Cs2In2(Te4O10)(TeO3)2 [P-1] was studied in vdW-DF2, where its E_f equals -1.41 eV per atom. L12 ZrRh3 was studied in OFR2, where its E_f equals -0.70 eV per atom.